First-principles data

* SiI<sub>2</sub>CH<sub>3</sub>/Mo<sub>3</sub>Si(110) (Si-terminated): rev-vdW-DF2 minimum bond length from adsorbed-species silicon to surface molybdenum 2.46 angstrom, minimum bond length from adsorbed-species iodine to surface molybdenum 2.98 angstrom, d(C–H) in the adsorbate 1.10 angstrom, d(C–Si) in the adsorbate 1.89 angstrom, d(Si–I) in the adsorbate 2.69 angstrom
* SiH<sub>2</sub>/Mo(110), clean surface, 0.89 intact molecules per nm²: rev-vdW-DF2 (remark: at best metastable, as a reacted form is lower in r2SCAN+rVV10) min. d(Si–Mo), adsorbate Si to surface Mo 2.47 angstrom
* cyclo[CH(SiCl)CHCHCHCH] adsorbed on Mo/Si-terminated tetragonal MoSi2(110): rev-vdW-DF2 minimum bond length from adsorbed-species silicon to surface molybdenum 2.40 angstrom, shortest bond from adsorbate Si to surface Si 2.65 angstrom, minimum bond length from adsorbed-species carbon to surface molybdenum 2.34 angstrom, minimum bond length from adsorbed-species carbon to surface silicon 1.95 angstrom, d(Cl–Si) in the adsorbate 2.11 angstrom, d(Si–C) in the adsorbate 1.93 angstrom
* SiH<sub>2</sub>F/Mo<sub>5</sub>Si<sub>3</sub>(110) (Si-terminated): rev-vdW-DF2 minimum bond length from adsorbed-species silicon to surface molybdenum 2.45 angstrom, minimum bond length from adsorbed-species hydrogen to surface molybdenum 1.82 angstrom, d(F–Si) in the adsorbate 1.63 angstrom, maximum Si-H bond length within the adsorbate 1.64 angstrom